DFT results

We ran r2SCAN with HSE06 band edges on a substitutional fluorine impurity at the oxygen site in Na₂BeSiO₄ [No. 14] (at (0.06, 0.24, 0.38), Wyckoff 4e, for the growth condition that minimizes the defect's E_f) and found that its formation energy (charge +1, Fermi level at VBM) is -3.02 eV and its formation energy (charge -1, Fermi level at VBM) is 8.07 eV.